Simulation summary

When the aqueous oxidation of the Ga-P bond of Ga(OH)2(H2O)-PH2 (a cluster model of GaP) by H2O2 (2 further explicit waters, etchant at 1 mol/L, multistep oxidation) is calculated with ωB97M-V/SMD//B3LYP-D4 (remark: this method missed its lab check; the change with temperature is unreliable; probably too high, as this functional overestimates saddles with a long O-O bond; the metal has fewer neighbors than in many solids, so may react far more easily than its film; the metal may hold too few waters; ωB97M-V's barriers on metals are below measured ones), the ΔG‡ at 80 °C (maximum rise in G from the reactants or any prior minimum) is 101.9 kJ/mol and the log10 of the per-bond transition state theory rate in s⁻¹ at 80 °C in 1 M etchant is -2.2.
When the reaction O2* → 2 O* on Si-terminated tetragonal WSi2(112) precovered with 12.9 O per nm² (1.24 nm² cell) is calculated with harmonic transition-state theory on RPBE//rev-vdW-DF2 (remark: the surface itself rearranges; the layer rearranges into a higher form than its reference, and a lower one may exist; may include a further rebuilding of the surface; any barrier to entering the layer is left out), the base-10 logarithm of the reaction probability per incident gas molecule at 300 °C, if not blocked by the layer is 0.0.